[LDA] cubic In4Sb3As [P-43m, no. 215] (remark: doubtful: it includes the strain energy of another functional's geometry): energy of mixing from InSb and InAs in the F-43m structure = 14.82 meV/atom